Calculated properties

MoGeSi in #107, (110) face, thickness t = 6.9 Å by PBEsol → workfunction 4.29 eV
zinc-blende Si0.5Ge0.5 in #216, B incorporated on the Si sublattice (B(Si)), 1 in every 16 substituted by MACE-MPA-0 (machine-learned potential) → ΔE_sub 1.13 eV
InAl2PAs2 in #44 by PBE+D3 (remark: doubtful: it includes the strain energy of another functional's geometry) → ΔHf -0.41 eV atom⁻¹
ordered MgGa0.5Al1.5O4 in #166, Co incorporated on the Al sublattice (Co(Al)), 1 in every 6 substituted by PBE (remark: doubtful: it includes the strain energy of another functional's geometry) → ΔE_sub 5.09 eV
T′-lanthanum cuprate in #139, (100) face, thickness t = 6.0 Å by PBEsol (remark: doubtful: it includes the strain energy of another functional's geometry) → surface energy 1.25 J m⁻²
Nb2CAs MAX phase by WC → average DOS within approximately ±0.4 eV of the Fermi level 0.350 states/eV per atom
half-Heusler ZrCoBi, (110) face, thickness t = 6.6 Å by r2SCAN → ionization energy 4.00 eV
ordered In0.8Ga0.2P0.8As0.2 in #8, (010) face, thickness t = 8.2 Å by PBE+D3(BJ) → ionization energy 5.05 eV